{"compound": "BaAu2SnS4", "space_group": "I222", "system": "p-type carriers", "method": "HSE06+SOC", "Seebeck coefficient S at T = 600 K and doping concentration 1e+18 cm⁻³ [μV K⁻¹]": 518, "Seebeck coefficient S at T = 600 K and doping concentration 1e+19 cm⁻³ [μV K⁻¹]": 321, "Seebeck coefficient S at T = 600 K and doping concentration 1e+20 cm⁻³ [μV K⁻¹]": 140, "Seebeck coefficient S at T = 600 K and doping concentration 1e+21 cm⁻³ [μV K⁻¹]": 34}
{"compound": "Zr2SeS3", "space_group": "Pmn21", "system": "electrons as charge carriers", "method": "r2SCAN+SOC", "remark": "The undoped crystal's own electrons and holes change the coefficient by 10 μV/K or more up to 10¹⁸ per cm³ at 900 K, and the second set's often at heavier doping and lower temperature too. Those values hang on the gap, and on giving electrons and holes the same relaxation time. r2SCAN usually makes a gap too narrow. HSE06 gives these bands a gap of 1.45 eV", "Seebeck coefficient S at T = 600 K and doping concentration 1e+18 cm⁻³ [μV K⁻¹]": -728, "Seebeck coefficient S at T = 600 K and doping concentration 1e+19 cm⁻³ [μV K⁻¹]": -530, "Seebeck coefficient S at T = 600 K and doping concentration 1e+20 cm⁻³ [μV K⁻¹]": -334, "Seebeck coefficient S at T = 600 K and doping concentration 1e+21 cm⁻³ [μV K⁻¹]": -154}
{"compound": "cubic pyrochlore Bi2Ti2O7", "system": "p-type carriers", "method": "HSE06+SOC", "Seebeck coefficient S at T = 600 K and doping concentration 1e+18 cm⁻³ [μV K⁻¹]": 860, "Seebeck coefficient S at T = 600 K and doping concentration 1e+19 cm⁻³ [μV K⁻¹]": 661, "Seebeck coefficient S at T = 600 K and doping concentration 1e+20 cm⁻³ [μV K⁻¹]": 463, "Seebeck coefficient S at T = 600 K and doping concentration 1e+21 cm⁻³ [μV K⁻¹]": 262}
{"compound": "liberite (Li2BeSiO4)", "system": "p-type carriers", "method": "r2SCAN+SOC", "Seebeck coefficient S at T = 600 K and doping concentration 1e+18 cm⁻³ [μV K⁻¹]": 798, "Seebeck coefficient S at T = 600 K and doping concentration 1e+19 cm⁻³ [μV K⁻¹]": 599, "Seebeck coefficient S at T = 600 K and doping concentration 1e+20 cm⁻³ [μV K⁻¹]": 402, "Seebeck coefficient S at T = 600 K and doping concentration 1e+21 cm⁻³ [μV K⁻¹]": 216}
{"compound": "Be2PN3", "space_group": "Cmc21", "system": "p-type carriers", "method": "r2SCAN+SOC", "Seebeck coefficient S at T = 600 K and doping concentration 1e+18 cm⁻³ [μV K⁻¹]": 666, "Seebeck coefficient S at T = 600 K and doping concentration 1e+19 cm⁻³ [μV K⁻¹]": 468, "Seebeck coefficient S at T = 600 K and doping concentration 1e+20 cm⁻³ [μV K⁻¹]": 277, "Seebeck coefficient S at T = 600 K and doping concentration 1e+21 cm⁻³ [μV K⁻¹]": 138}
{"compound": "BaZnCl4", "space_group": "Pbcn", "system": "electrons as charge carriers", "method": "r2SCAN+SOC", "Seebeck coefficient S at T = 600 K and doping concentration 1e+18 cm⁻³ [μV K⁻¹]": -519, "Seebeck coefficient S at T = 600 K and doping concentration 1e+19 cm⁻³ [μV K⁻¹]": -325, "Seebeck coefficient S at T = 600 K and doping concentration 1e+20 cm⁻³ [μV K⁻¹]": -162, "Seebeck coefficient S at T = 600 K and doping concentration 1e+21 cm⁻³ [μV K⁻¹]": -80}
{"compound": "InSnSbSe", "space_group": "R3m", "system": "electrons", "method": "HSE06+SOC", "Seebeck coefficient S at T = 600 K and doping concentration 1e+18 cm⁻³ [μV K⁻¹]": 24, "Seebeck coefficient S at T = 600 K and doping concentration 1e+19 cm⁻³ [μV K⁻¹]": 18, "Seebeck coefficient S at T = 600 K and doping concentration 1e+20 cm⁻³ [μV K⁻¹]": -36}
{"compound": "CaBi6O4(PO4)4", "space_group": "P-1", "system": "electrons as charge carriers", "method": "r2SCAN+SOC", "Seebeck coefficient S at T = 600 K and doping concentration 1e+18 cm⁻³ [μV K⁻¹]": -725, "Seebeck coefficient S at T = 600 K and doping concentration 1e+19 cm⁻³ [μV K⁻¹]": -526, "Seebeck coefficient S at T = 600 K and doping concentration 1e+20 cm⁻³ [μV K⁻¹]": -328, "Seebeck coefficient S at T = 600 K and doping concentration 1e+21 cm⁻³ [μV K⁻¹]": -131}
{"compound": "DyBi2O4Cl", "space_group": "P4/mmm", "system": "electrons as charge carriers", "method": "HSE06", "Seebeck coefficient S at T = 600 K and doping concentration 1e+18 cm⁻³ [μV K⁻¹]": -426, "Seebeck coefficient S at T = 600 K and doping concentration 1e+19 cm⁻³ [μV K⁻¹]": -234, "Seebeck coefficient S at T = 600 K and doping concentration 1e+20 cm⁻³ [μV K⁻¹]": -82}
{"compound": "HfNb(PO4)3", "space_group": "R3c", "system": "electrons", "method": "r2SCAN+SOC", "Seebeck coefficient S at T = 600 K and doping concentration 1e+18 cm⁻³ [μV K⁻¹]": -757, "Seebeck coefficient S at T = 600 K and doping concentration 1e+19 cm⁻³ [μV K⁻¹]": -559, "Seebeck coefficient S at T = 600 K and doping concentration 1e+20 cm⁻³ [μV K⁻¹]": -360, "Seebeck coefficient S at T = 600 K and doping concentration 1e+21 cm⁻³ [μV K⁻¹]": -156}
{"compound": "CuC3N3H4Br", "space_group": "P-1", "system": "electrons as charge carriers", "method": "HSE06+SOC", "Seebeck coefficient S at T = 600 K and doping concentration 1e+18 cm⁻³ [μV K⁻¹]": -759, "Seebeck coefficient S at T = 600 K and doping concentration 1e+19 cm⁻³ [μV K⁻¹]": -561, "Seebeck coefficient S at T = 600 K and doping concentration 1e+20 cm⁻³ [μV K⁻¹]": -362, "Seebeck coefficient S at T = 600 K and doping concentration 1e+21 cm⁻³ [μV K⁻¹]": -165}
{"compound": "BiSc3(BO3)4", "space_group": "R32", "system": "electrons as charge carriers", "method": "HSE06+SOC", "Seebeck coefficient S at T = 600 K and doping concentration 1e+18 cm⁻³ [μV K⁻¹]": -752, "Seebeck coefficient S at T = 600 K and doping concentration 1e+19 cm⁻³ [μV K⁻¹]": -554, "Seebeck coefficient S at T = 600 K and doping concentration 1e+20 cm⁻³ [μV K⁻¹]": -357, "Seebeck coefficient S at T = 600 K and doping concentration 1e+21 cm⁻³ [μV K⁻¹]": -163}
{"compound": "RbZn4P3", "space_group": "P4/mmm", "system": "electrons as charge carriers", "method": "r2SCAN+SOC", "remark": "The undoped crystal's own electrons and holes change the coefficient by 10 μV/K or more up to 10¹⁸ per cm³ at 600 K and up to 10¹⁹ at 900 K, and the second set's often at heavier doping and lower temperature too. Those values hang on the gap, and on giving electrons and holes the same relaxation time. r2SCAN usually makes a gap too narrow. HSE06 gives these bands a gap of 0.96 eV", "Seebeck coefficient S at T = 600 K and doping concentration 1e+18 cm⁻³ [μV K⁻¹]": -320, "Seebeck coefficient S at T = 600 K and doping concentration 1e+19 cm⁻³ [μV K⁻¹]": -276, "Seebeck coefficient S at T = 600 K and doping concentration 1e+20 cm⁻³ [μV K⁻¹]": -92}
{"compound": "Cs2NaErCl6", "space_group": "Fm-3m", "system": "electrons", "method": "r2SCAN+SOC", "Seebeck coefficient S at T = 600 K and doping concentration 1e+18 cm⁻³ [μV K⁻¹]": -718, "Seebeck coefficient S at T = 600 K and doping concentration 1e+19 cm⁻³ [μV K⁻¹]": -520, "Seebeck coefficient S at T = 600 K and doping concentration 1e+20 cm⁻³ [μV K⁻¹]": -325, "Seebeck coefficient S at T = 600 K and doping concentration 1e+21 cm⁻³ [μV K⁻¹]": -148}
{"compound": "AlSiP", "space_group": "P3m1", "system": "p-type carriers", "method": "HSE06+SOC", "Seebeck coefficient S at T = 600 K and doping concentration 1e+18 cm⁻³ [μV K⁻¹]": 618, "Seebeck coefficient S at T = 600 K and doping concentration 1e+19 cm⁻³ [μV K⁻¹]": 420, "Seebeck coefficient S at T = 600 K and doping concentration 1e+20 cm⁻³ [μV K⁻¹]": 230, "Seebeck coefficient S at T = 600 K and doping concentration 1e+21 cm⁻³ [μV K⁻¹]": 83}
{"compound": "CaAg2Te2", "space_group": "P-3m1", "system": "electrons as charge carriers", "method": "r2SCAN+SOC", "Seebeck coefficient S at T = 600 K and doping concentration 1e+18 cm⁻³ [μV K⁻¹]": -354, "Seebeck coefficient S at T = 600 K and doping concentration 1e+19 cm⁻³ [μV K⁻¹]": -172, "Seebeck coefficient S at T = 600 K and doping concentration 1e+20 cm⁻³ [μV K⁻¹]": -60}
{"compound": "Ca2(Se2O5)(SeO3)", "space_group": "P-1", "system": "p-type carriers", "method": "r2SCAN+SOC", "remark": "The holes are so heavy that they may hop rather than move in bands, which the calculation assumes", "Seebeck coefficient S at T = 600 K and doping concentration 1e+18 cm⁻³ [μV K⁻¹]": 779, "Seebeck coefficient S at T = 600 K and doping concentration 1e+19 cm⁻³ [μV K⁻¹]": 581, "Seebeck coefficient S at T = 600 K and doping concentration 1e+20 cm⁻³ [μV K⁻¹]": 382, "Seebeck coefficient S at T = 600 K and doping concentration 1e+21 cm⁻³ [μV K⁻¹]": 184}
{"compound": "CdSnAsP", "space_group": "Cc", "system": "holes", "method": "HSE06+SOC", "Seebeck coefficient S at T = 600 K and doping concentration 1e+18 cm⁻³ [μV K⁻¹]": 552, "Seebeck coefficient S at T = 600 K and doping concentration 1e+19 cm⁻³ [μV K⁻¹]": 360, "Seebeck coefficient S at T = 600 K and doping concentration 1e+20 cm⁻³ [μV K⁻¹]": 194, "Seebeck coefficient S at T = 600 K and doping concentration 1e+21 cm⁻³ [μV K⁻¹]": 79}
{"compound": "BaAsF", "space_group": "Cmcm", "system": "holes", "method": "r2SCAN+SOC", "remark": "The undoped crystal's own electrons and holes change the coefficient by 10 μV/K or more up to 10²⁰ per cm³ at 300 K, up to 10²¹ at 600 K and up to 10²¹ at 900 K, and the second set's often at heavier doping and lower temperature too. Those values, of which some even have their sign reversed, hang on the overlap, and on giving electrons and holes the same relaxation time. r2SCAN can close a real gap. HSE06 gives these bands no gap", "Seebeck coefficient S at T = 600 K and doping concentration 1e+18 cm⁻³ [μV K⁻¹]": 0, "Seebeck coefficient S at T = 600 K and doping concentration 1e+19 cm⁻³ [μV K⁻¹]": 0, "Seebeck coefficient S at T = 600 K and doping concentration 1e+20 cm⁻³ [μV K⁻¹]": 0, "Seebeck coefficient S at T = 600 K and doping concentration 1e+21 cm⁻³ [μV K⁻¹]": -1}
{"compound": "SrNb8O14", "space_group": "Pbam", "system": "p-type carriers", "method": "r2SCAN+SOC", "remark": "The undoped crystal's own electrons and holes change the coefficient by 10 μV/K or more up to 10¹⁸ per cm³ at 300 K, up to 10²⁰ at 600 K and up to 10²¹ at 900 K, and the second set's often at heavier doping and lower temperature too. Those values, of which some even have their sign reversed, hang on the gap, and on giving electrons and holes the same relaxation time. r2SCAN usually makes a gap too narrow. HSE06 gives these bands a gap of 0.92 eV", "Seebeck coefficient S at T = 600 K and doping concentration 1e+18 cm⁻³ [μV K⁻¹]": -254, "Seebeck coefficient S at T = 600 K and doping concentration 1e+19 cm⁻³ [μV K⁻¹]": -151, "Seebeck coefficient S at T = 600 K and doping concentration 1e+20 cm⁻³ [μV K⁻¹]": 314, "Seebeck coefficient S at T = 600 K and doping concentration 1e+21 cm⁻³ [μV K⁻¹]": 180}
{"compound": "Na2TiO3", "space_group": "C2/c", "system": "holes", "method": "r2SCAN+SOC", "Seebeck coefficient S at T = 600 K and doping concentration 1e+18 cm⁻³ [μV K⁻¹]": 803, "Seebeck coefficient S at T = 600 K and doping concentration 1e+19 cm⁻³ [μV K⁻¹]": 605, "Seebeck coefficient S at T = 600 K and doping concentration 1e+20 cm⁻³ [μV K⁻¹]": 408, "Seebeck coefficient S at T = 600 K and doping concentration 1e+21 cm⁻³ [μV K⁻¹]": 224}
{"compound": "AgCd2AlO4", "space_group": "I-42m", "system": "p-type carriers", "method": "HSE06+SOC", "Seebeck coefficient S at T = 600 K and doping concentration 1e+18 cm⁻³ [μV K⁻¹]": 793, "Seebeck coefficient S at T = 600 K and doping concentration 1e+19 cm⁻³ [μV K⁻¹]": 595, "Seebeck coefficient S at T = 600 K and doping concentration 1e+20 cm⁻³ [μV K⁻¹]": 397, "Seebeck coefficient S at T = 600 K and doping concentration 1e+21 cm⁻³ [μV K⁻¹]": 200}
{"compound": "NH4Al(CO3)(OH)2", "space_group": "Pnma", "system": "holes", "method": "HSE06+SOC", "Seebeck coefficient S at T = 600 K and doping concentration 1e+18 cm⁻³ [μV K⁻¹]": 771, "Seebeck coefficient S at T = 600 K and doping concentration 1e+19 cm⁻³ [μV K⁻¹]": 573, "Seebeck coefficient S at T = 600 K and doping concentration 1e+20 cm⁻³ [μV K⁻¹]": 375, "Seebeck coefficient S at T = 600 K and doping concentration 1e+21 cm⁻³ [μV K⁻¹]": 181}
{"compound": "Ti3O3N2", "space_group": "Cmcm", "system": "p-type carriers", "method": "HSE06+SOC", "Seebeck coefficient S at T = 600 K and doping concentration 1e+18 cm⁻³ [μV K⁻¹]": 570, "Seebeck coefficient S at T = 600 K and doping concentration 1e+19 cm⁻³ [μV K⁻¹]": 374, "Seebeck coefficient S at T = 600 K and doping concentration 1e+20 cm⁻³ [μV K⁻¹]": 189, "Seebeck coefficient S at T = 600 K and doping concentration 1e+21 cm⁻³ [μV K⁻¹]": 72}
{"compound": "CaLaNS", "space_group": "R3m", "system": "electrons as charge carriers", "method": "HSE06+SOC", "Seebeck coefficient S at T = 600 K and doping concentration 1e+18 cm⁻³ [μV K⁻¹]": -641, "Seebeck coefficient S at T = 600 K and doping concentration 1e+19 cm⁻³ [μV K⁻¹]": -443, "Seebeck coefficient S at T = 600 K and doping concentration 1e+20 cm⁻³ [μV K⁻¹]": -249, "Seebeck coefficient S at T = 600 K and doping concentration 1e+21 cm⁻³ [μV K⁻¹]": -88}
{"compound": "VO(AsO4)", "space_group": "Pnma", "system": "electrons as charge carriers", "method": "r2SCAN+SOC", "remark": "The electrons are so heavy that they may hop rather than move in bands, which the calculation assumes", "Seebeck coefficient S at T = 600 K and doping concentration 1e+18 cm⁻³ [μV K⁻¹]": -777, "Seebeck coefficient S at T = 600 K and doping concentration 1e+19 cm⁻³ [μV K⁻¹]": -579, "Seebeck coefficient S at T = 600 K and doping concentration 1e+20 cm⁻³ [μV K⁻¹]": -380, "Seebeck coefficient S at T = 600 K and doping concentration 1e+21 cm⁻³ [μV K⁻¹]": -180}
{"compound": "ZnH2C4O4", "space_group": "C2/c", "system": "p-type carriers", "method": "r2SCAN+SOC", "remark": "The holes are so heavy that they may hop rather than move in bands, which the calculation assumes", "Seebeck coefficient S at T = 600 K and doping concentration 1e+18 cm⁻³ [μV K⁻¹]": 850, "Seebeck coefficient S at T = 600 K and doping concentration 1e+19 cm⁻³ [μV K⁻¹]": 651, "Seebeck coefficient S at T = 600 K and doping concentration 1e+20 cm⁻³ [μV K⁻¹]": 453, "Seebeck coefficient S at T = 600 K and doping concentration 1e+21 cm⁻³ [μV K⁻¹]": 255}
{"compound": "Er2MgGe2", "space_group": "P4/mbm", "system": "electrons as charge carriers", "method": "HSE06", "Seebeck coefficient S at T = 600 K and doping concentration 1e+18 cm⁻³ [μV K⁻¹]": 2, "Seebeck coefficient S at T = 600 K and doping concentration 1e+19 cm⁻³ [μV K⁻¹]": 2, "Seebeck coefficient S at T = 600 K and doping concentration 1e+20 cm⁻³ [μV K⁻¹]": 2, "Seebeck coefficient S at T = 600 K and doping concentration 1e+21 cm⁻³ [μV K⁻¹]": 4}
{"compound": "Ti2Pt2InBi", "space_group": "I-42d", "system": "electrons", "method": "r2SCAN+SOC", "remark": "The undoped crystal's own electrons and holes change the coefficient by 10 μV/K or more up to 10¹⁸ per cm³ at 600 K and up to 10²⁰ at 900 K, and the second set's often at heavier doping and lower temperature too. Those values, of which some even have their sign reversed, hang on the gap, and on giving electrons and holes the same relaxation time", "Seebeck coefficient S at T = 600 K and doping concentration 1e+18 cm⁻³ [μV K⁻¹]": -598, "Seebeck coefficient S at T = 600 K and doping concentration 1e+19 cm⁻³ [μV K⁻¹]": -581, "Seebeck coefficient S at T = 600 K and doping concentration 1e+20 cm⁻³ [μV K⁻¹]": -385, "Seebeck coefficient S at T = 600 K and doping concentration 1e+21 cm⁻³ [μV K⁻¹]": -193}
{"compound": "Sr4As2O", "space_group": "I4/mmm", "system": "p-type carriers", "method": "HSE06+SOC", "Seebeck coefficient S at T = 600 K and doping concentration 1e+18 cm⁻³ [μV K⁻¹]": 621, "Seebeck coefficient S at T = 600 K and doping concentration 1e+19 cm⁻³ [μV K⁻¹]": 423, "Seebeck coefficient S at T = 600 K and doping concentration 1e+20 cm⁻³ [μV K⁻¹]": 231, "Seebeck coefficient S at T = 600 K and doping concentration 1e+21 cm⁻³ [μV K⁻¹]": 89}
{"compound": "BaSnO2", "space_group": "P21/c", "system": "electrons", "method": "HSE06+SOC", "Seebeck coefficient S at T = 600 K and doping concentration 1e+18 cm⁻³ [μV K⁻¹]": -553, "Seebeck coefficient S at T = 600 K and doping concentration 1e+19 cm⁻³ [μV K⁻¹]": -356, "Seebeck coefficient S at T = 600 K and doping concentration 1e+20 cm⁻³ [μV K⁻¹]": -176, "Seebeck coefficient S at T = 600 K and doping concentration 1e+21 cm⁻³ [μV K⁻¹]": -60}
{"compound": "BaMg2Bi2", "space_group": "P-3m1", "system": "electrons as charge carriers", "method": "HSE06+SOC", "Seebeck coefficient S at T = 600 K and doping concentration 1e+18 cm⁻³ [μV K⁻¹]": -560, "Seebeck coefficient S at T = 600 K and doping concentration 1e+19 cm⁻³ [μV K⁻¹]": -396, "Seebeck coefficient S at T = 600 K and doping concentration 1e+20 cm⁻³ [μV K⁻¹]": -214, "Seebeck coefficient S at T = 600 K and doping concentration 1e+21 cm⁻³ [μV K⁻¹]": -73}